Simulation summary

WMo<sub>2</sub>S<sub>5</sub>Te in #156 by DFT-HSE06 => theoretical maximum bandgap in the neighbourhood of the Fermi energy 0.316 eV, theoretical HOMO-LUMO energy gap ΔE<sub>HL</sub> 0.316 eV
YRh<sub>2</sub>GaSi in #129 by DFT-r2SCAN => a-axis lattice constant 4.083 Å, cell parameter along the c axis 10.15 Å
hafnium triselenide (HfSe<sub>3</sub>) in #11, Au substitutional on Se (site 1 of 3), 1 in 24 by r2SCAN+D3(BJ) => a-axis lattice constant 5.303 Å, length of lattice vector b 3.721 Å, cell parameter along the c axis 9.459 Å, average nearest-neighbor distance at the doped site 2.468 Å, atomic volume change ΔΩ/Ω<sub>0</sub> -1.959 %
Rh<sub>4</sub>Ni in #87 by SevenNet-l3i5 (machine-learned potential) => volume per atom 13.7 A^3/atom
HgZnTe2 in I-42d, Bi substituting for Te, 1 in 16 by DFT-PBEsol => theoretical HOMO-LUMO energy gap ΔE<sub>HL</sub> 0.000 eV
La<sub>8</sub>AgGa<sub>2</sub> in #2, neutral native Ga interstitial, 33-atom cell by DFT-r2SCAN (remark: doubtful: the average over energy may be far from the value at the Fermi level itself, and can even change the other way) => DOS near E<sub>F</sub> (about ±0.4 eV) 1.017 states/eV per atom
Fe<sub>5</sub>Ga<sub>2</sub>Si in #139, Al substitutional on Si, 1 in 4 by DFT-r2SCAN (remark: doubtful: it relaxed to a cell whose proportions differ from the given one's by over 8%) => DOS near E<sub>F</sub> (about ±0.4 eV) 0.666 states/eV per atom, spin polarization near the Fermi level -47.82 %, total spin moment per cell 47.01 μB, maximum spin magnetic moment on a single atom 2.742 μB
CsKAgSb in #40, neutral K vacancy, 32-atom cell by MS0 (remark: doubtful) => total spin moment per cell 1 μB
Fe4NiGa2 in R-3m, neutral C interstitial, 28-atom cell by DFT-PBEsol => DOS near E<sub>F</sub> (about ±0.4 eV) 0.578 states/eV per atom, spin polarization near the Fermi level -9.39 %, maximum spin magnetic moment on a single atom 2.382 μB
ScAgGa in #157, neutral H interstitial, 27-atom cell, from the pure elements by DFT-HSE06 (remark: doubtful: it includes the strain energy of another functional's geometry) => formation enthalpy -0.05 eV
In<sub>7</sub>Sn<sub>5</sub> in #25, Zn substitutional on Sn (next to 6 In and 6 Sn), 1 in 15 by HISS => DOS near E<sub>F</sub> (about ±0.4 eV) 0.395 states/eV per atom
Sn<sub>2</sub>BO<sub>3</sub>Cl in #150 by SevenNet-0 (machine-learned potential) => volume per atom 18.8 A^3/atom